First-principles data

- CdSnSCl2 (Cmcm, No. 63), 2D form, number of layers: 1: DFT-r2SCAN average electron effective mass 0.61 m₀